Relaxed structures from a DFT study of Ca on Al's site next to Si on Al's site in AlN (P63mc)

They can include metastable forms, forms that only their symmetry keeps from distorting, and reference structures, such as a clean host or a free molecule. Many lattices were held, and may come from another functional. Learned potentials proposed many of the starting structures, and made any amorphous part.

A supercell with the defect (34 Al, 1 Ca, 36 N and 1 Si atoms), relaxed in r2SCAN:
72
Lattice="-7.7678 -2.6908 -4.9789 7.7678 2.6908 -4.9789 4.6607 -8.0725 4.9789" pbc="T T T"
N -1.533 -0.871 -8.083
N 1.545 -0.902 -8.046
Al -0.015 -1.784 -7.484
N -1.311 -4.621 -5.67
N 1.598 -4.476 -5.572
N 4.675 -4.485 -5.579
N -3.016 -1.446 -5.635
N 3.062 -1.803 -5.512
N -0.109 -1.732 -5.539
N 4.659 0.923 -5.529
Al 1.562 -6.276 -4.988
Al 4.676 -6.274 -4.985
Ca -3.122 -3.587 -5.043
Al 0.033 -3.618 -4.978
Al 3.128 -3.601 -4.971
Al 1.531 -0.873 -4.972
Al 4.653 -0.892 -4.984
Si -1.558 -0.829 -4.988
Al 6.2 1.814 -4.977
N -1.564 -0.882 -3.193
N -4.656 -6.276 -3.079
N -1.545 -6.268 -3.081
N 1.566 -6.289 -3.079
N 4.666 -6.279 -3.08
N 7.778 -6.279 -3.084
N 0.004 -3.588 -3.075
N 3.115 -3.618 -3.095
N 6.219 -3.615 -3.093
N 1.518 -0.877 -3.103
N 7.796 -0.869 -3.097
N 4.655 -0.883 -3.016
N -3.108 -3.587 -2.814
Al -3.098 -7.16 -2.496
Al -0.002 -7.168 -2.49
Al 3.12 -7.172 -2.499
Al 6.222 -7.176 -2.501
Al 1.561 -4.493 -2.486
Al 4.667 -4.482 -2.486
Al 7.769 -4.488 -2.475
Al -0.003 -1.798 -2.506
Al 3.053 -1.823 -2.515
Al 6.26 -1.818 -2.517
Al 9.328 -1.786 -2.488
Al 4.676 0.957 -2.521
Al -4.668 -4.491 -2.438
Al -1.551 -4.486 -2.431
Al -3.121 -1.796 -2.444
N 2.839 -1.945 -0.691
N -1.524 -9.875 -0.577
N 3.155 -7.212 -0.552
N 6.218 -7.171 -0.601
N -0.021 -7.143 -0.598
N 1.536 -4.547 -0.593
N 4.665 -4.482 -0.584
N 7.803 -4.527 -0.586
N 10.89 -4.48 -0.613
N -0.074 -1.788 -0.62
N -1.545 -4.489 -0.53
Al 0.003 -8.906 0
Al -1.557 -6.276 0.008
Al 1.533 -6.299 0.009
Al 4.7 -6.256 0.014
Al 7.767 -6.285 0.013
Al 0.01 -3.583 -0.009
Al 3.064 -3.62 -0.008
Al 6.263 -3.61 -0.01
Al 1.494 -0.929 -0.009
N 1.553 -6.28 1.902
N 4.672 -6.271 1.904
N 7.753 -6.272 1.902
Al 6.219 -7.176 2.5
Al 3.114 -7.15 2.477

A supercell with the defect (34 Al, 1 Ca, 36 N and 1 Si atoms), relaxed in HSE06:
72
Lattice="-7.7678 -2.6908 -4.9789 7.7678 2.6908 -4.9789 4.6607 -8.0725 4.9789" pbc="T T T"
N -1.533 -0.87 -8.083
N 1.545 -0.902 -8.045
Al -0.015 -1.783 -7.483
N -1.311 -4.621 -5.67
N 1.599 -4.476 -5.571
N 4.675 -4.486 -5.579
N -3.014 -1.447 -5.633
N 3.062 -1.802 -5.51
N -0.112 -1.73 -5.537
N 4.658 0.923 -5.528
Al 1.563 -6.276 -4.988
Al 4.676 -6.274 -4.985
Ca -3.122 -3.588 -5.044
Al 0.033 -3.619 -4.978
Al 3.129 -3.601 -4.972
Al 1.53 -0.873 -4.973
Al 4.652 -0.891 -4.984
Si -1.557 -0.828 -4.988
Al 6.199 1.814 -4.977
N -1.564 -0.881 -3.196
N -4.656 -6.276 -3.079
N -1.544 -6.268 -3.081
N 1.566 -6.289 -3.079
N 4.666 -6.279 -3.079
N 7.779 -6.279 -3.083
N 0.004 -3.588 -3.075
N 3.115 -3.618 -3.095
N 6.219 -3.616 -3.092
N 1.517 -0.877 -3.103
N 7.796 -0.869 -3.097
N 4.655 -0.883 -3.015
N -3.108 -3.587 -2.815
Al -3.098 -7.16 -2.497
Al -0.001 -7.168 -2.49
Al 3.12 -7.172 -2.499
Al 6.222 -7.176 -2.502
Al 1.561 -4.492 -2.486
Al 4.667 -4.482 -2.486
Al 7.769 -4.488 -2.475
Al -0.003 -1.798 -2.507
Al 3.052 -1.823 -2.515
Al 6.261 -1.818 -2.518
Al 9.328 -1.786 -2.488
Al 4.676 0.958 -2.521
Al -4.668 -4.49 -2.437
Al -1.552 -4.486 -2.43
Al -3.121 -1.796 -2.444
N 2.839 -1.945 -0.691
N -1.524 -9.875 -0.576
N 3.156 -7.214 -0.55
N 6.218 -7.171 -0.601
N -0.021 -7.143 -0.598
N 1.535 -4.548 -0.593
N 4.665 -4.482 -0.583
N 7.804 -4.528 -0.585
N 10.89 -4.48 -0.614
N -0.076 -1.788 -0.621
N -1.546 -4.489 -0.529
Al 0.004 -8.905 0
Al -1.557 -6.276 0.008
Al 1.533 -6.3 0.009
Al 4.7 -6.256 0.014
Al 7.767 -6.285 0.013
Al 0.01 -3.583 -0.01
Al 3.063 -3.62 -0.009
Al 6.265 -3.61 -0.011
Al 1.492 -0.93 -0.01
N 1.553 -6.28 1.902
N 4.672 -6.271 1.904
N 7.753 -6.272 1.902
Al 3.114 -7.15 2.476
Al 6.219 -7.176 2.501

A supercell with the defect (34 Al, 1 Ca, 36 N and 1 Si atoms), relaxed in PBEsol:
72
Lattice="-7.7678 -2.6908 -4.9789 7.7678 2.6908 -4.9789 4.6607 -8.0725 4.9789" pbc="T T T"
N -1.533 -0.871 -8.08
N 1.545 -0.902 -8.044
Al -0.015 -1.784 -7.482
N -1.319 -4.616 -5.669
N 1.597 -4.475 -5.571
N 4.676 -4.486 -5.579
N -3.017 -1.455 -5.633
N 3.063 -1.803 -5.513
N -0.108 -1.733 -5.537
N 4.659 0.923 -5.529
Al 1.561 -6.275 -4.987
Al 4.675 -6.274 -4.984
Ca -3.122 -3.586 -5.042
Al 0.032 -3.614 -4.978
Al 3.13 -3.601 -4.973
Al 1.53 -0.874 -4.975
Al 4.653 -0.892 -4.988
Si -1.556 -0.831 -4.987
Al 6.199 1.815 -4.975
N -1.563 -0.882 -3.192
N -4.656 -6.277 -3.079
N -1.544 -6.268 -3.081
N 1.566 -6.288 -3.078
N 4.665 -6.278 -3.078
N 7.778 -6.278 -3.083
N 0.005 -3.587 -3.075
N 3.116 -3.617 -3.095
N 6.219 -3.615 -3.092
N 1.518 -0.876 -3.103
N 7.796 -0.869 -3.097
N 4.655 -0.884 -3.021
N -3.107 -3.587 -2.822
Al -3.098 -7.161 -2.497
Al -0.001 -7.169 -2.491
Al 3.119 -7.172 -2.496
Al 6.222 -7.176 -2.503
Al 1.562 -4.491 -2.486
Al 4.667 -4.482 -2.485
Al 7.768 -4.487 -2.474
Al -0.002 -1.797 -2.505
Al 3.055 -1.821 -2.518
Al 6.257 -1.816 -2.522
Al 9.327 -1.787 -2.488
Al 4.675 0.953 -2.523
Al -4.669 -4.491 -2.441
Al -1.549 -4.487 -2.434
Al -3.119 -1.794 -2.446
N 2.846 -1.941 -0.69
N -1.526 -9.875 -0.574
N 3.155 -7.212 -0.55
N 6.218 -7.171 -0.603
N -0.021 -7.145 -0.599
N 1.537 -4.548 -0.593
N 4.666 -4.481 -0.582
N 7.802 -4.526 -0.584
N 10.889 -4.479 -0.612
N -0.075 -1.787 -0.62
N -1.544 -4.488 -0.53
Al 0.002 -8.909 0.001
Al -1.557 -6.276 0.007
Al 1.534 -6.302 0.009
Al 4.7 -6.257 0.014
Al 7.766 -6.286 0.013
Al 0.013 -3.582 -0.011
Al 3.066 -3.62 -0.008
Al 6.261 -3.609 -0.009
Al 1.493 -0.928 -0.007
N 1.553 -6.281 1.903
N 4.672 -6.271 1.905
N 7.752 -6.273 1.903
Al 3.114 -7.151 2.478
Al 6.218 -7.177 2.502

A supercell with the defect (34 Al, 1 Ca, 36 N and 1 Si atoms), relaxed in RPBE:
72
Lattice="-7.7678 -2.6908 -4.9789 7.7678 2.6908 -4.9789 4.6607 -8.0725 4.9789" pbc="T T T"
N -1.532 -0.87 -8.081
N 1.546 -0.902 -8.044
Al -0.014 -1.784 -7.482
N -1.316 -4.617 -5.671
N 1.599 -4.475 -5.572
N 4.676 -4.486 -5.58
N -3.018 -1.452 -5.635
N 3.062 -1.803 -5.51
N -0.109 -1.735 -5.538
N 4.658 0.923 -5.527
Al 1.562 -6.275 -4.988
Al 4.676 -6.274 -4.984
Ca -3.123 -3.587 -5.039
Al 0.034 -3.616 -4.979
Al 3.131 -3.601 -4.973
Al 1.529 -0.874 -4.975
Al 4.652 -0.892 -4.987
Si -1.557 -0.83 -4.987
Al 6.199 1.816 -4.976
N -1.564 -0.883 -3.191
N -4.655 -6.276 -3.079
N -1.544 -6.267 -3.082
N 1.566 -6.288 -3.078
N 4.665 -6.278 -3.078
N 7.779 -6.279 -3.083
N 0.004 -3.588 -3.075
N 3.116 -3.618 -3.095
N 6.219 -3.616 -3.092
N 1.517 -0.876 -3.103
N 7.797 -0.868 -3.097
N 4.654 -0.884 -3.02
N -3.108 -3.587 -2.816
Al -3.098 -7.16 -2.498
Al -0.001 -7.169 -2.492
Al 3.119 -7.172 -2.497
Al 6.222 -7.176 -2.504
Al 1.562 -4.491 -2.487
Al 4.667 -4.482 -2.485
Al 7.768 -4.487 -2.475
Al -0.003 -1.797 -2.506
Al 3.054 -1.822 -2.52
Al 6.258 -1.816 -2.523
Al 9.327 -1.787 -2.489
Al 4.675 0.954 -2.524
Al -4.669 -4.492 -2.438
Al -1.549 -4.487 -2.431
Al -3.12 -1.794 -2.444
N 2.842 -1.943 -0.691
N -1.524 -9.876 -0.574
N 3.156 -7.21 -0.55
N 6.218 -7.171 -0.603
N -0.021 -7.144 -0.599
N 1.536 -4.55 -0.593
N 4.666 -4.48 -0.582
N 7.803 -4.527 -0.584
N 10.89 -4.478 -0.612
N -0.077 -1.787 -0.62
N -1.544 -4.488 -0.528
Al 0.002 -8.908 0
Al -1.557 -6.276 0.007
Al 1.534 -6.303 0.009
Al 4.701 -6.255 0.014
Al 7.765 -6.286 0.013
Al 0.013 -3.582 -0.011
Al 3.065 -3.621 -0.009
Al 6.263 -3.609 -0.01
Al 1.492 -0.929 -0.007
N 1.553 -6.281 1.903
N 4.672 -6.271 1.905
N 7.751 -6.273 1.903
Al 3.114 -7.151 2.477
Al 6.218 -7.177 2.503
